| Formula | Symmetry | Method | Remark | Result |
|---|---|---|---|---|
| CaRh6Sb3As | P-6m2 | r2SCAN | - | density of states at the Fermi level 0.54 per eV per atom |
| Na3Co(CO3)(PO4) | P21 | r²SCAN+U | - | me* (DOS) 34 m₀; effective DOS Nc (T = 300 K) 4.9e+21 cm⁻³; energy separation to the next conduction band of the same spin 0.00 eV; mh* (DOS) 17 m₀; effective density of states for holes at T = 300 K 1.7e+21 cm⁻³; spacing between the uppermost valence band and the next one of like spin 0.09 eV |
| Sr2RhAuIn4 | Amm2 | r2SCAN | - | ε″ (interband, 3 eV) 13; ε″ (interband, 5 eV) 4.1 |
| C18H15ClN2O2S | P-1 | r²SCAN+rVV10 shifted to the HSE06 gap | - | lowest photon energy with direct absorption coefficient α_dir ≥ 1 μm⁻¹ 3.87 eV; theoretical energy difference ΔE (absorption onset minus band gap) 0.07 eV; lowest photon energy with direct absorption coefficient α_dir ≥ 10 μm⁻¹ 3.90 eV; direct optical absorption coefficient α at λ = 589 nm 0.00 per μm; ideal solar conversion efficiency of a 0.5 micron thick PV cell without phonon-assisted absorption 0.1 % |
| TlAg3Br2Cl6 | C2/m | r²SCAN+rVV10 | - | theoretical E_gap 0.00 eV |
| Rb3KAg2H6 | P-3m1 | r²SCAN shifted to the HSE06 gap | - | lowest photon energy with direct absorption coefficient α_dir ≥ 1 μm⁻¹ 3.51 eV; theoretical energy difference ΔE (absorption onset minus band gap) 0.30 eV; lowest photon energy with direct absorption coefficient α_dir ≥ 10 μm⁻¹ 3.73 eV; direct optical absorption coefficient α at λ = 589 nm 0.00 per μm; ideal solar conversion efficiency of a 0.5 micron thick PV cell without phonon-assisted absorption 1.4 % |
| C13H7Cl2FO2 | P21 | r²SCAN+rVV10 | - | C44 4.4 GPa; C55 10.6 GPa; C66 4.3 GPa; C15 -8.3 GPa; C25 0.1 GPa; C35 2.5 GPa |
| F5Ni3O | P1 | r²SCAN+U | - | per-atom electron population of the occupied Ni(3d) states 8.1; mean energy of the filled nickel 3d states measured from the valence band edge -2.37 eV; per-atom electron population of the occupied O(2p) states 4.8; mean energy of the filled oxygen 2p states measured from the valence band edge -2.98 eV; per-atom electron population of the occupied F(2p) states 5.7; mean energy of the filled fluorine 2p states measured from the valence band edge -3.76 eV |
| CoGa2La8 | C2/m | r2SCAN | - | saturation magnetisation μ_0M_s 0.038 T; spin polarization at the Fermi level -2 % |
| KTaCl6 | C2/c | r²SCAN+rVV10 | - | modulus of elasticity in shear 8.2 GPa; elastic modulus (E) 21.1 GPa; Poisson's ratio ν 0.29; calculated density 3.46 g/cc; bulk modulus 16.6 GPa; universal elastic anisotropy index 0.88 |
| Ac2AsO2 | P-1 | r2SCAN | - | average Ac Bader charge 2.10 e; average As Bader charge -1.26 e; average O Bader charge -1.47 e |
| MgSe4SnTl2 | I-42m | r²SCAN+rVV10 | - | ΔE(VB1–VB2) 0.80 eV |
| FeSiTi | Amm2 | r2SCAN | - | L* 78; a* (CIELAB colour) 0.00; yellowness (b*) 2; CIE 1976 a,b chroma 2 |
| Ni7SbP2 | I4/mmm | r2SCAN | metallic, and in good metals electrons carry most of the heat | ratio of bulk to shear moduli (K/G) 3.11; longitudinal wave speed cL 5.83 km/s; speed of sound (transverse waves) 2.76 km/s; average sound velocity 3.11 km/s; Debye temperature 404 K; minimum lattice contribution to the thermal conductivity 1.2 W/(m K) |
| PdRu2V | P4/mmm | r2SCAN | - | main component Vzz of the EFG tensor at V -0.91 ×10²¹ V/m²; EFG asymmetry (V) 0.00; absolute value of eQV_zz/h at the vanadium nucleus 1.15 MHz; highest zero-field quadrupole resonance frequency of the V nuclei 0.246 MHz; main component Vzz of the EFG tensor at Ru -1.00 ×10²¹ V/m²; EFG asymmetry (Ru) 0.00 |
| MoNbO6Ra2 | Fm-3m | r²SCAN+U shifted to the HSE06 gap | - | direct optical absorption coefficient α at λ = 589 nm 0.041 per μm; ideal solar conversion efficiency of a 0.5 micron thick PV cell without phonon-assisted absorption 6.0 % |
| CuRh2 | C2/m | r2SCAN | - | E_form 0.07 eV per atom |
| Ir4La2Sb3Sc | P-4m2 | r2SCAN | - | L* 72; a* (CIELAB colour) -2; yellowness (b*) -3; CIE 1976 a,b chroma 3 |
| Ba2GaGe4Ir4 | Cmcm | r2SCAN | - | per-atom electron population of the occupied Ba(5p) states 6.0; band center ε_5p − EF of occupied Ba states -13.33 eV; per-atom electron population of the occupied Ir(5d) states 8.1; band center ε_5d − EF of occupied Ir states -2.85 eV; per-atom electron population of the occupied Ga(4s) states 1.3; band center ε_4s − EF of occupied Ga states -6.10 eV |
| Ni9Sn2Te | P4/mmm | r2SCAN | - | real permittivity ε′ at 633 nm -11; Im(ε) at 633 nm 20 |
| Co4NiPt5 | P4/mmm | r2SCAN | - | Ni atomic magnetic moment μ(Ni) 0.94 μB |
| GePZr3 | Cmcm | r2SCAN | - | L* 74; a* (CIELAB colour) 3; yellowness (b*) 3; CIE 1976 a,b chroma 4 |
| Y3Al4Sn2 | C2/m | r2SCAN | - | real permittivity ε′ at 633 nm 1.5; Im(ε) at 633 nm 27 |
| O12Sc6Te | R-3 | r²SCAN shifted to the HSE06 gap | - | index of refraction at 589 nm for light polarized perpendicular to the c-axis 2.05; index of refraction along c at a wavelength of 589 nm 2.02 |